## orthorhombic GeSi2 (space group Imm2), +1.6% (001) biaxial strain
DFT (LDA) results
calculated electronic band gap: 0.2 eV

## trigonal Ga2AlP3 (space group P3m1), -1% (0001) biaxial strain
CHGNet 0.3.0 (machine-learned potential) results
lowest zone-center optical phonon frequency (negative if imaginary): 48.98 cm-1

## monoclinic TaNbC2 (space group Cm), uniaxial [001] strain of -1%
PET-OMat-S (machine-learned potential) results
atomic volume: 11 A^3/atom

## trigonal Ti2InS3 (space group P-3m1)
PET-OMat-S (machine-learned potential) results
heat of formation: -1.1 eV/atom